DFT results

Formula, System, Theory, Remark, Result
Fe replacing Ga near the amorphous SiO2/amorphous InGaZnO4 interface (structural model 2), 4.1 Å from interface 1 on the amorphous InGaZnO4 side, HISS, one site in one model; the glass itself may hold the carrier; includes a wider rearrangement of the stack; an unsure charge correction, "E_t − E_v (+2/+1), a-InGaZnO4 0.99 eV; E_t − E_v (+1/0), a-InGaZnO4 0.90 eV"
N_O-H complex near the a-Al2O3/a-InGaZnO4 interface, 6.6 Å from interface 2 on the amorphous InGaZnO4 side, DFT-HSE06, one site in one model; a metastable level; the glass itself may hold the carrier; the passivant doesn't stay bonded at the defect; includes a wider rearrangement of the stack; an unsure charge correction; its depth differs with its charge; this method missed its lab check, "E_t − E_v (+3/+2), a-InGaZnO4 0.77 eV"